Simulation summary

- AgMgPS4 [Pna21]: HSE theoretical band gap 3.11 eV